an interstitial metal atom, Mg, in organosilicate low-k dielectric (SiCOH) with [CH3]/[Si] = 2/3 (Fermi level at mid-gap) was studied in r2SCAN (remark: not checked against measurements; the glass is a bond-switching model), where its ground-state charge state equals 2 e. Within ωB97X-D3(BJ), gaseous AlH2F⁻ (doublet, anion of: fluorodihydridoaluminium) is found to have a zero-point energy EZP of 0.370 eV. The Sc_Si defect in sinoite (disilicon dinitride oxide) was studied in HSE06 (remark: a lower state may be missing; a further charge may be stable; not checked against measurements), where its highest stable defect charge state equals 1 e and its lowest stable net charge equals -3 e. Dy-doped, O-deficient tetragonal Hf0.5Zr0.5O2 (P42/nmc) with Dy on 6.25% of cation sites and compensating vacancies on 1.56% of O sites (stress-free, one quasi-random Hf15Zr15Dy2O63 cell) was studied in r2SCAN+rVV10 (remark: not checked against measurements; 4f levels left out), where its calculated E_gap (counting any defect levels) equals 4.65 eV. An O atom (in C4H10OSi; bonded to C and Si; accepting an H bond from O) of the adsorbed product of the step O-H* + O-Si(nPr)(OMe)2* → (O)2Si(nPr)(OMe)* + MeOH (earlier: Si(nPr)(OMe)3 binds at O-H and loses OMe as MeOH) on amorphous SiO2 with 4.1 OH per nm² (coverage 0.69 per nm²) was studied in HSE06 ΔSCF on r2SCAN+rVV10 geometries (remark: not checked against measurements; one small patch, and a learned potential made the glass; the surface is metastable, as it has a lower form; the product may have lower forms), where its core-level O 1s binding-energy shift (relative to O bonded to C and Si in gaseous Si(nPr)(OMe)3) equals 0.64 eV. Within r2SCAN with HSE06 band edges, the Cl_i defect in rutile magnesium fluoride (P4_2/mnm, No. 136) (in the growth that favours it most, with chemical potentials relative to the elements of -1.2 eV for Cl) (remark: a lower state may be missing; the guest may have taken a host atom's site; an unsure finite-size correction; not checked against measurements) is found to have an E_form at the VBM (q = +3) of 1.07 eV and an E_form at the VBM (q = +2) of 1.33 eV. An O atom (bonded to 1 Si at 1.64 Å and 1 Hf at 1.96 Å with an angle of 128°; 2.0 Å into the amorphous SiO2 from the SiO2/HfO2 interface nearest the channel's upper face) in a stack of HfO2/SiO2/strained-Si0.75Ge0.25(001) stack (Si in-plane lattice parameter) was studied in HSE06 (remark: one small model of the interface; the alloy is an ordered stand-in), where its ground-state IAO charge of O equals -0.84 e. Within r2SCAN, β-Ga2O3 (C2/m) with H on 1.67% of the O sites (9.5×10²⁰ cm⁻³) (periodic array of neutral dopants, site beside 3 Ga (1 of them tetrahedral), at the undoped r2SCAN lattice, site symmetry m, no spin-orbit coupling) (remark: the same calculation in HSE06 missed its lab check; another form is close in energy, and other methods may prefer it) is found to have a calculated change in the gap between the host-like VBM and CBM on doping of 0.128 eV. the aqueous wet-etch step in which two HF together break the Ge-O bond of the GeO2 model Ge(OH)3-OGe(OH)3 (3 further explicit waters, etchant at 1 mol/L, its parts already together, associative path) was studied in ωB97M-V/SMD//B3LYP-D4 (remark: this method missed its lab check), where its gas-phase electronic energy component of the Gibbs free energy of activation at 25 °C equals -63.3 kJ/mol, its solvation part of ΔG_act (continuum model, T = 25 °C) equals 23.7 kJ/mol, its ΔZPE term of the free-energy barrier ΔG‡ at 25 °C equals 10.2 kJ/mol, its thermal enthalpy component of the free energy barrier at 25 °C equals -6.0 kJ/mol and its −TΔS contribution to ΔG‡ at 25 °C equals 70.7 kJ/mol. Within RPBE//r2SCAN+rVV10, an inhibitor layer of acetone (bound by acetone → C3H5O* + ½ H2) on bare Mo(110) slab (1.54 nm² cell) (remark: r2SCAN+rVV10 missed its lab check on layers' densities and losses) is found to have a coverage-dependent reaction energy per added molecule (3.9 to 4.6 molecules per nm²) of 1.45 eV and a coverage-dependent reaction energy per added molecule (4.6 to 5.2 molecules per nm²) of 1.55 eV. The reaction Si(OH)(OtBu)3 → C12H27O4Si* + H* (by O-H scission; Si(OH)(OtBu)3 = tris(tert-butoxy)(hydroxy)silane) on bare Ru(0001) slab (1.01 nm² cell) was studied in r2SCAN+rVV10 (remark: crowded by its periodic images), where its partial charge of the reacting O atom at the transition state from Bader analysis equals -1.39 e and its partial charge of the reacting H atom at the transition state from Bader analysis equals 0.18 e. Within PBEsol + Landauer transport, the Σ11 (77-1)/(-5-57)[1-10] asymmetric tilt grain boundary in fcc Ag (remark: the same calculation in r2SCAN missed its lab check; a lower structure may exist) is found to have an area-specific resistance of 0.190 fΩ m², a mean electron reflection probability for incidence from the (77-1) grain of 16.3 %, a mean electron reflection probability for incidence from the (-5-57) grain of 12.4 % and a Landauer conductance per unit area of 0.7545 ×10¹⁵ S/m². the aqueous equilibrium [Al(H2O)6]³⁺ + NO2⁻ ⇌ [Al(NO2)(H2O)5]²⁺ + H2O (ligand, in any protonation state: nitrite) was studied in PBE0-D3(BJ)/SMD//B3LYP-D4 with 12 explicit outer waters (remark: the same calculation in ωB97M-V/SMD missed its lab check; the method's mean absolute error on like measurements is 2.2 log units), where its log K for binding at 25 °C equals 2.1. Within LAK on r2SCAN geometries, a Ga atom (bonded to 5 O; 3.88 Å from the defect) at an O vacancy (charge 0; the missing O was bonded to 3 Ga; nearest metals Ga at 1.4 Å, Ga at 1.6 Å, Ga at 2.3 Å, Zn at 3.2 Å and Ga at 3.3 Å) in a-GaZnO (Ga:Zn = 2:1) (remark: such values missed their lab check; a learned potential made the glass) is found to have a gallium-71 quadrupolar coupling C_Q of -16.4 MHz. Within RPBE//r2SCAN+rVV10, the reaction C2H3O2* → C2H3O* + O* at a full inhibitor layer of acetic acid (bound by AcOH → C2H3O2* + ½ H2; 5.6 per nm²) on bare TiN(100) surface (1.78 nm² cell) (remark: r2SCAN+rVV10 missed its lab check on layers' densities and losses) is found to have an activation energy barrier of 2.54 eV. Within HSE06, the Si_Hf defect in monoclinic hafnium oxide (charge -1, spin 1/2, about C1 symmetry, nucleus: O with 1 Si at 1.67 Å and 2 Hf at 2.10 to 2.18 Å, 1.67 Å from the atom with the most spin) is found to have an isotropic ¹⁷O hyperfine constant A_iso of -49.4 MHz, an anisotropic part b of the ¹⁷O hyperfine interaction (A∥ = a_iso + 2b) of -9.12 MHz, a ¹⁷O quadrupole coupling constant of -2.98 MHz, an asymmetry of the EFG tensor of 0.61, a spin density integrated over the atom's Voronoi cell of 0.054 electrons and a Ns↑ − Ns↓ in the atom's PAW sphere of 0.006 electrons.